crystal	method	remark	(0/+) defect level above the top of the valence band [eV]	(0/+) defect level below the bottom of the conduction band [eV]	vacuum-aligned ε(+1/0) [eV]	(-/0) defect level above the top of the valence band [eV]	(-/0) defect level below the bottom of the conduction band [eV]	vacuum-aligned ε(0/-1) [eV]
interstitial Pt inside the layer in free-standing monolayer 1T-PtS2	HSE	the same atoms are lower as another defect; such values missed their lab check	0.67	2.02	-6.35	2.14	0.55	-4.88